| crystal | symmetry | functional | theoretical minimum direct band gap [eV] |
|---|---|---|---|
| (NH4)2(Br2)Br2 | I4/mmm, #139 | r²SCAN+rVV10 | 1.95 |